DFT results

Formula, Symmetry, Case, Theory, net unpaired spin on all hafnium atoms combined [electrons], net unpaired spin on all magnesium atoms combined [electrons], net unpaired spin on all oxygen atoms combined [electrons]
monoclinic HfO2, P21/c, "Mg on Hf's site next to a vacancy of O, charge -1, spin 1/2, on the O site with 3 Hf at a mean 2.08 Å, about C1 symmetry", PBEsol on HSE06 geometries, 0.60, 0.07, 0.33